Calculated properties

BiMg30NiO32 in Pmmm, no. 47 by r²SCAN+U -> mean Bader basin volume (Bi) 15.0 Å³, mean Bader basin volume (Mg) 4.5 Å³, mean Bader basin volume (Ni) 10.8 Å³, mean Bader basin volume (O) 14.2 Å³
Na5CoF8 in Cmmm by r²SCAN+U -> mean Bader basin volume (Na) 8.2 Å³, mean Bader basin volume (Co) 7.2 Å³, mean Bader basin volume (F) 16.9 Å³